First-principles data

## CuPt-ordered AlGaAs2
PET-OMat-S (machine-learned potential) results
polycrystalline shear modulus in the Voigt-Reuss-Hill approximation: 39.63 GPa
VRH Young's modulus: 98.29 GPa
energy relative to the Pmn21 phase: -4.25 meV atom⁻¹

## Sn4SSe2Te (space group Pmmm)
DFT (LDA) results
polycrystalline shear modulus in the Voigt-Reuss-Hill approximation: 28.32 GPa
VRH Young's modulus: 73.12 GPa
Poisson's ratio from the Hill-averaged bulk and shear moduli: 0.291
polycrystalline longitudinal sound velocity: 3.906 km s⁻¹
vt (polycrystal): 2.120 km s⁻¹
θD from the mean sound velocity: 237.4 K

## cubic perovskite PbSnO3 (space group Pm-3m)
LAK results
polycrystalline shear modulus in the Voigt-Reuss-Hill approximation: 92.13 GPa
VRH Young's modulus: 234.1 GPa
C11: 294.4 GPa
C12: 107.7 GPa
C44: 91.32 GPa

## rock salt barium monoselenide
PBE+SOC results
polycrystalline shear modulus in the Voigt-Reuss-Hill approximation: 22.27 GPa
VRH Young's modulus: 55.80 GPa
C11: 85.28 GPa
C12: 13.84 GPa
C44: 16.07 GPa
Poisson's ratio from the Hill-averaged bulk and shear moduli: 0.253

## Sr4As2O (space group I4/mmm, no. 139)
SevenNet-0 (machine-learned potential) results
polycrystalline shear modulus in the Voigt-Reuss-Hill approximation: 18.93 GPa
VRH Young's modulus: 49.29 GPa
C11: 75.69 GPa
C12: 23.96 GPa
C13: 25.17 GPa
C33: 73.55 GPa

## Mg2Pd (space group P6222, no. 180)
EAM (force field) results
remark: doubtful: it relaxed to a cell whose proportions differ from the given one's by over 8%
polycrystalline shear modulus in the Voigt-Reuss-Hill approximation: 11.98 GPa
VRH Young's modulus: 33.70 GPa
C11: 90.71 GPa
C12: 48.89 GPa
C13: 45.73 GPa
C33: 80.98 GPa

## Al4P3As (space group Cm, no. 8)
PET-OMat-S (machine-learned potential) results
polycrystalline shear modulus in the Voigt-Reuss-Hill approximation: 44.89 GPa
VRH Young's modulus: 113.2 GPa
Poisson's ratio from the Hill-averaged bulk and shear moduli: 0.261
empirically predicted hardness HV: 6.779 GPa
polycrystalline longitudinal sound velocity: 7.218 km s⁻¹
vt (polycrystal): 4.106 km s⁻¹

## diamond-cubic Ge (space group Fd-3m)
WC results
polycrystalline shear modulus in the Voigt-Reuss-Hill approximation: 46.34 GPa
VRH Young's modulus: 113.3 GPa
C11: 114.0 GPa
C12: 45.12 GPa
C44: 56.53 GPa
Poisson's ratio from the Hill-averaged bulk and shear moduli: 0.223
measured: shear modulus 54.5 GPa (isotropic aggregate from single-crystal elastic constants), Young's modulus 141 GPa (single crystal), C11 129 GPa (diamond), C12 48.26 GPa (diamond, single crystal, 298 K, adiabatic), C44 67.1 GPa (single crystal, 298 K), Poisson's ratio 0.278 (cubic)

## In4Al2N5P (space group P3m1, no. 156)
MACE-MPA-0 (machine-learned potential) results
polycrystalline shear modulus in the Voigt-Reuss-Hill approximation: 46.62 GPa
VRH Young's modulus: 122.9 GPa
C11: 172.3 GPa
C12: 79.82 GPa
C13: 76.85 GPa
C33: 203.9 GPa

## Mg4PCl5 (space group P-62m, no. 189)
DFT (PBE) results
polycrystalline shear modulus in the Voigt-Reuss-Hill approximation: 12.38 GPa
VRH Young's modulus: 33.05 GPa
C11: 45.74 GPa
C12: 35.38 GPa
C13: 14.15 GPa

## SnSi2 (space group P-3m1)
PET-OMAD-S (machine-learned potential) results
polycrystalline shear modulus in the Voigt-Reuss-Hill approximation: 32.77 GPa
VRH Young's modulus: 84.18 GPa
C11: 112.8 GPa
C12: 43.18 GPa
C13: 37.13 GPa
C33: 125.0 GPa

## Co10NiCu (space group P3m1, no. 156)
EAM (force field) results
polycrystalline shear modulus in the Voigt-Reuss-Hill approximation: 66.58 GPa
VRH Young's modulus: 177.6 GPa
C11: 264.5 GPa
C12: 151.1 GPa
C13: 110.2 GPa
C33: 332.5 GPa

## ZrO2 (space group P42/nmc)
rigid-ion Morse (force field) results
remark: doubtful: this method may have relaxed the cell to another structure than the given one
polycrystalline shear modulus in the Voigt-Reuss-Hill approximation: 161.9 GPa
VRH Young's modulus: 412.3 GPa
C11: 506.8 GPa
C12: 284.6 GPa
C13: 118.3 GPa
C33: 673.1 GPa
measured: Young's modulus 207 GPa (tetragonal, ceramic); ZrO2 (baddeleyite, P21/c): shear modulus 97 GPa

## wurtzite gallium(III) antimonide
DFT (LDA) results
polycrystalline shear modulus in the Voigt-Reuss-Hill approximation: 33.58 GPa
VRH Young's modulus: 83.78 GPa
C11: 105.4 GPa
C12: 35.80 GPa
C13: 23.50 GPa
C33: 121.2 GPa
measured: GaSb (F-43m): shear modulus 34 GPa (polycrystal, 298 K); GaSb (sphalerite, F-43m): Young's modulus 76 GPa

## Y2ScInN4 (space group I-4m2, no. 119)
PET-MAD-S 1.6+D3(BJ) (machine-learned potential) results
polycrystalline shear modulus in the Voigt-Reuss-Hill approximation: 116.7 GPa
VRH Young's modulus: 287.5 GPa
C11: 330.1 GPa
C12: 88.75 GPa
C13: 108.8 GPa
C33: 334.5 GPa

## rhombohedral potassium hexafluoroarsenate(V)
DFT (LDA) results
polycrystalline shear modulus in the Voigt-Reuss-Hill approximation: 19.01 GPa
VRH Young's modulus: 48.63 GPa
C11: 67.83 GPa
C12: 24.25 GPa
C13: 15.72 GPa

## InAl2As3 (space group I-4m2, no. 119)
DFT (LDA) results
polycrystalline shear modulus in the Voigt-Reuss-Hill approximation: 36.79 GPa
VRH Young's modulus: 94.07 GPa
C11: 128.1 GPa
C12: 31.37 GPa
C13: 54.34 GPa

## Pd5CoSi2Ge (space group Amm2, no. 38)
PET-OMat-S (machine-learned potential) results
polycrystalline shear modulus in the Voigt-Reuss-Hill approximation: 45.74 GPa
VRH Young's modulus: 125.2 GPa

## zinc blende indium mononitride
DFT (PBEsol) results
polycrystalline shear modulus in the Voigt-Reuss-Hill approximation: 52.59 GPa
VRH Young's modulus: 139.9 GPa
C11: 174.4 GPa
C12: 118.9 GPa
C44: 80.55 GPa

## La2SbF2Cl (space group P4mm), on the lattice of La2AsF2Cl
DFT (PBE) results
polycrystalline shear modulus in the Voigt-Reuss-Hill approximation: 28.87 GPa
VRH Young's modulus: 78.05 GPa
C11: 128.6 GPa
C12: 56.57 GPa
C13: 76.75 GPa
C33: 111.0 GPa

## zinc blende aluminum monophosphide
PBE+D3(BJ) results
polycrystalline shear modulus in the Voigt-Reuss-Hill approximation: 48.82 GPa
VRH Young's modulus: 123.4 GPa
energy difference ΔE with respect to the wurtzite phase: -5.36 meV atom⁻¹
Poisson's ratio from the Hill-averaged bulk and shear moduli: 0.264
empirically predicted hardness HV: 7.371 GPa
measured: microindentation hardness 5.5 GPa

## wurtzite SiGe (space group P63mc, no. 186)
GFN1-xTB (tight binding) results
polycrystalline shear modulus in the Voigt-Reuss-Hill approximation: 38.04 GPa
VRH Young's modulus: 97.74 GPa
energy relative to the Imm2 phase: 21.96 meV atom⁻¹

## W3Mo5N8 (space group P-6m2, no. 187)
MACE-MPA-0 (machine-learned potential) results
polycrystalline shear modulus in the Voigt-Reuss-Hill approximation: 219.2 GPa
VRH Young's modulus: 565.6 GPa
C11: 723.5 GPa
C12: 332.0 GPa
C13: 255.1 GPa
C33: 914.8 GPa

## PbTi2SnO6 (space group P4/mmm, no. 123)
MACE-MPA-0 (machine-learned potential) results
polycrystalline shear modulus in the Voigt-Reuss-Hill approximation: 86.24 GPa
VRH Young's modulus: 223.3 GPa
C11: 292.2 GPa
C12: 125.5 GPa
C13: 126.0 GPa
C33: 293.1 GPa